DFT results

1. hydroxylated m-HfO₂(1̄11) slab with 2.3 singly coordinated and 2.3 bridge-bonded OH groups per nm² of surface, surface Hf atom (bonded to 7 O, and to Br of the adsorbate; 2.2 Å below the adsorbate-free surface's top heavy atom; one of 2 alike) beside intact adsorbed SiBr4, θ = 0.76 nm⁻²: r2SCAN+rVV10 (remark: partly dissociated, with a bond stretched by over 18%; at best metastable, as a reacted form is lower) shortest Hf-O bond distance 2.04 Å, distance from Hf to its farthest bonded O neighbor 2.26 Å, substrate–adsorbate bond distance d(Hf–Br) 3.34 Å